Computed values

Crystal, Symmetry, Theory, Result
yttrium oxide iodide (YOI), No. 129, DFT (r2SCAN), ΔHf -3.0 eV per atom
RbRuO2, I-42d, DFT (r2SCAN), total magnetic moment per atom 0.0 μB per atom